{"compound": "Si₄₀C₄₄H₆₀ model of a-SiC:H at 42 at% H", "system": "reaction Si-C + HBr → Si-Br + H-C of one molecule with one Si-C bond, at a single 1.88 Å bond chosen to give a low transition state, with the attacked Si bonded to 3 C and 1 Si and the departing C bonded to 2 H and 2 Si at 111°, 111° and 112° to the bond", "method": "rev-vdW-DF2 on r2SCAN+rVV10 geometries", "remark": "barely checked against measurements; the glass is a bond-switching model; probably about 0.2 eV too low, to judge by coupled cluster on molecules", "transition-state energy relative to the gas-phase molecule and pristine glass [eV]": 0.52, "transition-state energy above the molecule's lowest state beside the bond [eV]": 0.79}
{"compound": "amorphous Si₂N₂O with NH₂, OH and NH surface densities of 1.7, 3.4 and 3.4 nm⁻², respectively", "system": "etch step (*NH)2(*O)SiF + HF(g) + HF(g) → (*NH)(*O)SiF2 + *NH2 + HF(g) (HF breaking the Si-N back bond, with a second HF as the proton's relay), on the Si atom starting with Si–F (1.59 Å), Si–O (1.64 Å) and Si–N (1.69, 1.71 Å) bonds, rupture of the 1.71 Å bond, 1.18 nm² per cell", "method": "rev-vdW-DF2//r2SCAN+rVV10", "remark": "r2SCAN+rVV10 missed its lab check on barriers; a higher saddle may lie on the way; its edge-sharing tetrahedra may be unusually reactive; one patch of a glass that a learned potential made; one site of one small amorphous model; the saddle covers only a later part of the step; the saddle covers only part of the step; the surface is metastable, as it has a lower form", "barrier height relative to the separated reactants [eV]": -0.83, "E_a,rev (from adsorbed products) [eV]": 0.65}